Simulation summary

Calculations on CrNbF6 [I4/m] with r2SCAN+U yield a magnetic moment of 0.62 μB per atom.
Calculations on Os3Sb2As4 [P21/c] (no spin) with r²SCAN yield a density of 11.06 g/cm³ and a cohesive energy of 4.72 eV/atom.